{"formula": "Bi2RuLaO6", "sg": "R3, rhombohedral", "xc": "MACE-MPA-0 (machine-learned potential)", "average volume per atom [A^3/atom]": 15.4}